DFT results

## CaIrSn (space group P4/nmm), (100) surface, 11.0 Å film
WC results
remark: doubtful: it includes the strain energy of another functional's geometry
specific surface energy: 0.97 J/m2

## CdZnIn₄O₈ (space group C2/m), neutral O interstitial, pure-element reservoirs, 28-atom supercell
hybrid DFT (HSE06) results
remark: doubtful: it includes the strain energy of another functional's geometry
formation energy: 1.67 eV